Crystal & Space group & System & Theory & Remark & Result \\
\hline
Mo$_6$SrS$_8$(11$\bar{2}$0) surface & #148 & outermost layer S, subsurface S & DFT-r2SCAN & - & surface energy 0.53 J/m2 \\
β-plumbous oxide & - & S at the O position (S$_{O}$) & DD-RSH-CAM & further charges may be stable & transition level above valence band (+4/+2) 0.90 eV; transition level below conduction band (+4/+2) 2.49 eV; transition level above valence band (+2/0) 1.41 eV; transition level below conduction band (+2/0) 1.98 eV \\
CdZnS2 & Pmc21 & Li on Cd's site & r2SCAN with HSE06 band edges & - & zero phonon line (electron capture at charge 0) 2.37 eV \\
BeS & P42/mnm & (110) surface, ending in half a plane of Be2S2 over Be, from the bulk band edges & DFT-r2SCAN & - & electron affinity 2.93 eV \\